Calculated properties

Compound, Space group, System, Theory, Result
Si3C, R3m, at 10 GPa, DFT (PBEsol), "density of electronic states g(E) within roughly 0.2 eV on either side of the Fermi level 0.238 states/eV per atom; Fermi-surface average of vF 9.295 10⁵ m/s; direction-averaged ωp 6.699 eV; bare in-plane plasma frequency ωp,ab 6.912 eV; Drude plasma energy ħω_p along the c axis 6.250 eV; directionally averaged resistivity–mean free path product 10.99 10⁻¹⁶ Ω m²"
MgHgZnS3, Imm2, -, DFT (r2SCAN), lowest ω_opt(Γ) (< 0 if imaginary) 34.21 1/cm; one-third of the trace of the high-frequency dielectric tensor 5.586; long-wavelength index of refraction (isotropic average) 2.363
tetra-auricupride (AuCu), -, -, optB88-vdW, lowest ω_opt(Γ) (< 0 if imaginary) 130.4 1/cm
CsLiTe, P4/nmm, -, LC-ωPBE, theoretical E_gap 7.5 eV